First-principles data

rutile (titanium(IV) oxide), Va(Ti)–Va(O) complex, charge -1, spin 1/2, about C1 symmetry, nucleus: Ti with 6 O at 1.75 to 2.14 Å, 1.98 Å from the atom with the most spin by hybrid DFT (HSE06) (remark: this charge is never the stable one) => isotropic part of the ⁴⁷Ti hyperfine tensor 4.40 MHz, anisotropic HFCC b(⁴⁷Ti) in A∥ = A_iso + 2b 0.23 MHz, nuclear quadrupole coupling constant C_Q of ⁴⁷Ti 24.1 MHz, η 0.84, N↑ − N↓ in the atom's Voronoi cell -0.024 electrons, s-projected spin magnetization within the atom's PAW sphere -0.002 electrons